First-principles data

DFT-PBEsol run on Mg segregated at the Σ3 (112)[1-10] symmetric tilt grain boundary in fcc Rh, 0.71 nm² per solute atom (remark: the same calculation in r2SCAN missed its lab check) finished: ΔE_seg for the most stable segregation site, bulk Rh substitutional reference (negative = attractive) = -0.23 eV